Computed values

At the r2SCAN+D3(BJ) level, YInSe3 [R3m] shows an electron effective mass m* of 0.19 mₑ.

At the r2SCAN level, Tl2Sn2S3 [C2/m] (remark: doubtful) shows an electron effective mass m* of 0.24 mₑ.

At the r2SCAN level, In4Ga3AlSb8 [P-4m2] (remark: doubtful: the gap is so narrow that the bands may be inverted) shows an electron effective mass m* of 0.02 mₑ.

At the r2SCAN level, LuIrF6 [R-3] (remark: doubtful) shows an electron effective mass m* of 1.70 mₑ.

At the PBEsol level, YAlIn2F8 [P-1] (remark: doubtful) shows an electron effective mass m* of 1.01 mₑ.

At the LDA+U level, Zn2Al2Se3Te2 [P-3m1] shows an electron effective mass m* of 0.27 mₑ.

At the PBEsol level, CdZn2SSe2 [I-4m2] shows an electron effective mass m* of 0.10 mₑ.

At the LDA level, Cd3SSeTe [Imm2] shows an electron effective mass m* of 0.05 mₑ.

According to PBEsol, bismuth niobate [Cm] has an electron effective mass m* of 0.76 mₑ.

At the PBEsol level, Ca2SeH2 [I4/mmm] (remark: doubtful) shows an electron effective mass m* of 0.45 mₑ.

According to r2SCAN, Na2InGaSe4 [I-4] has an electron effective mass m* of 0.24 mₑ.

According to SG4, CsKS [P4_2/mmc] has an electron effective mass m* of 0.37 mₑ.

At the LDA level, MgHg2ZnTe4 [I-42m] shows an electron effective mass m* of 0.04 mₑ.

According to PBEsol, Ca2Cd3ZnO6 [C2] has an electron effective mass m* of 0.33 mₑ.

At the r2SCAN+D3(BJ) level, Cs6OTe2 [P-3m1] shows an electron effective mass m* of 0.40 mₑ.

At the HISS+SOC level, AgHg2InSe2S2 [Cm] shows an electron effective mass m* of 0.10 mₑ.